{"formula": "Ba3P6O6N8", "sg": "P-3", "case": "nitrogen interstitial", "xc": "r²SCAN with HSE06 band edges", "remark": "further charges may be stable", "(2-/3-) triple acceptor level above the valence band [eV]": 2.23, "(2-/3-) triple acceptor level below the conduction band [eV]": 3.80}
{"formula": "Sr3WN4", "sg": "Pmn2_1", "case": "niobium atom occupying a tungsten lattice site", "xc": "HSE06", "(2+/0) transition level above the valence band [eV]": 0.40, "(2+/0) transition level below the conduction band [eV]": 2.73, "acceptor ionization energy (0/-) [eV]": 0.68, "(0/-) acceptor level below the conduction band [eV]": 2.45}
{"formula": "La(CN2)Cl", "sg": "P21/m", "case": "S on Cl's site", "xc": "r²SCAN with HSE06 band edges", "(+/0) donor level above the valence band [eV]": 0.55, "donor ionization energy (+/0) [eV]": 4.11, "acceptor ionization energy (0/-) [eV]": 1.04, "(0/-) acceptor level below the conduction band [eV]": 3.62}
{"formula": "ZnSn2O5", "sg": "Cmcm", "case": "zinc-on-tin antisite", "xc": "r²SCAN with HSE06 band edges", "remark": "further charges may be stable", "(-/2-) double acceptor level above the valence band [eV]": 1.76, "(-/2-) double acceptor level below the conduction band [eV]": 0.98}
{"formula": "monoclinic hafnium dioxide", "case": "vacancy-carbon pair (Va_O–C_O)", "xc": "r²SCAN", "remark": "C_O–v_O(+6) may not be converged", "(6+/4+) transition level above the valence band [eV]": 1.56}
{"formula": "LiNbO2", "sg": "R3m", "case": "interstitial H", "xc": "HSE06", "(+/0) donor level above the valence band [eV]": 1.77, "donor ionization energy (+/0) [eV]": 0.68, "acceptor ionization energy (0/-) [eV]": 1.98, "(0/-) acceptor level below the conduction band [eV]": 0.47}
{"formula": "2H-tungsten disulphide", "sg": "P6_3/mmc", "case": "vacancy-vacancy pair (Va_S–Va_S)", "xc": "r²SCAN", "acceptor ionization energy (0/-) [eV]": 0.79}
{"formula": "Al2SbAs", "sg": "I-42d", "case": "As on Al's site", "xc": "r²SCAN+rVV10 with HSE06 band edges", "(2+/+) double donor level above the valence band [eV]": 0.29, "(2+/+) double donor level below the conduction band [eV]": 1.54, "(+/0) donor level above the valence band [eV]": 0.74, "donor ionization energy (+/0) [eV]": 1.09}
{"formula": "In7AlAs8", "sg": "F-43m", "case": "hydrogen interstitial", "xc": "DD-RSH-CAM", "(+/0) donor level above the valence band [eV]": 0.78, "donor ionization energy (+/0) [eV]": 0.00}
{"formula": "Ag3BO3 (silver orthoborate)", "sg": "R-3c", "case": "nickel atom occupying a silver lattice site", "xc": "HSE06", "(+/0) donor level above the valence band [eV]": 1.34, "donor ionization energy (+/0) [eV]": 0.87}
{"formula": "wurtz-stannite Cu2CdSiS4", "case": "nitrogen atom occupying a sulfur lattice site, 2a position with (x, y, z) = (0, 0.71, 0.34)", "xc": "HSE06", "remark": "further charges may be stable", "acceptor ionization energy (0/-) [eV]": 0.62, "(0/-) acceptor level below the conduction band [eV]": 1.71}
{"formula": "Sn3TeSe8", "sg": "R-3m", "case": "vacant selenium site, 18h position, fractional coordinates 0.16, 0.84, 0.08", "xc": "HSE06", "remark": "further charges may be stable", "(2+/+) double donor level above the valence band [eV]": 0.26, "(2+/+) double donor level below the conduction band [eV]": 0.05, "(+/0) donor level above the valence band [eV]": 0.29, "donor ionization energy (+/0) [eV]": 0.01}